1. Cu4MnTe4 in I-42m: DFT (PBEsol) net magnetization 0.35 μB per atom
2. Ir4Mg3Si in Fmmm: DFT (r2SCAN) volume 14.0 Å³/atom
3. InGaSSe in P3m1, 2D form, 4 ML: r2SCAN+D3(BJ) (remark: doubtful) valence band maximum below the vacuum level 5.70 eV
4. TiZrTaSe6 in R3, 2D form, 2 ML: HSE06+D3(BJ) density of states within about 0.2 eV of the Fermi energy 0.353 states/eV per atom
5. Sc2Zn3In3 in Pmmm, substitutional Nb impurity at the Sc site, 25% Nb-doped: DFT (r2SCAN) density of states within about 0.4 eV of the Fermi energy 0.344 states/eV per atom
6. Hg2Zn3S4Se(010) slab in Cm, 3.9 Å slab: vdW-DF-cx EA 3.32 eV
7. Ti2WMoC4 in R3m: DFT (r2SCAN) formation energy per atom -0.51 eV atom⁻¹
8. Fe13Ge3 in Pm-3m, substitutional Ir impurity at the Fe site (site 2 of 4), 1 out of 26: DFT (r2SCAN) substitution energy -0.03 eV
9. Hf2GeSiO8 in Cmmm: hybrid DFT (HSE06) computed width of the largest electronic gap close to EF 3.301 eV, computed electronic gap between occupied and empty levels 3.301 eV
10. RhNiCu2Al4 in C2: OFR2 density of states within about 0.4 eV of the Fermi energy 0.318 states/eV per atom
11. LiTlZnSe2 in C2/m: hybrid DFT (HSE06) volume 24.6 Å³/atom
12. W2Fe3P in P63/mmc, (10-10) surface, 4.1 Å film: PBEsol+DMFT computed band gap 0.00 eV